DFT results

Q: What does PBEsol give for tetragonal Ag2CuSbTe4 (I-42m) (uniaxially strained by +1% along [100])?
A: The average DOS within approximately ±0.2 eV of the Fermi level is 0.445 states/eV per atom, the strain energy per atom is 0.216 meV per atom and the uniaxial stress (tension positive) is 0.236 GPa.

Q: What does r2SCAN+D3(BJ) give for AlB2-type MgB2?
A: The ρ × λ parallel to the c axis is 10.54 10⁻¹⁶ Ω m².

Q: What does HSE06 give for Ti3Ir2NiAl3 (P-62m)?
A: The mean atomic volume is 14.6 Å³ per atom.

Task: estimate the r2SCAN result for orthorhombic Sr2Ru4Ge2AsP (Amm2) (-1% equibiaxial strain in (100)).
Answer: mean atomic volume 18.6 Å³ per atom

Task: estimate the HISS result for hexagonal Co3Si (P6_3/mmc) (uniaxially strained by +1.2% along [0001]).
Answer: calculated VBM–CBM gap 0.00 eV
Measurements on unstrained Co3Si (phase not stated) find a band gap of 0 eV (metallic, no gap).

Task: estimate the HSEsol result for orthorhombic Ti4N3 (Cmmm) (remark: without LO-TO splitting).
Answer: highest Γ-point phonon frequency 666 cm-1

Q: What does LDA give for Ta2Se (P4/nmm)?
A: The E_form is -0.48 eV atom⁻¹.

Task: estimate the EAM (force field) result for orthorhombic PtAg (Pmmn).
Answer: mean atomic volume 15.5 Å³ per atom

Task: estimate the r2SCAN result for trigonal HgZn3Se3Te (P3m1) (remark: doubtful).
Answer: κL,c(300 K) 1.250 W/m·K

Q: What does SevenNet-l3i5 (machine-learned potential) give for orthorhombic Mg6La4CdAg (Fmm2)?
A: The E_form is -0.18 eV atom⁻¹.

Q: What does PBEsol give for Ca4N2ClI (R-3m) (+2.4% biaxial strain in the (11-20) plane, other dimensions held) (remark: without LO-TO splitting)?
A: The highest Γ-point phonon frequency is 467 cm-1.

Q: What does HSE03 give for orthorhombic ScNbMoGa (Cmm2)?
A: The average DOS within approximately ±0.4 eV of the Fermi level is 0.544 states/eV per atom.